{"compound": "elementary step CH2CH2OH* + O* → CHCH2OH* + OH* on Ru(0001)", "method": "RPBE//rev-vdW-DF2", "remark": "not checked against measurements", "reaction energy for separately adsorbed reactants and products [eV]": 0.48}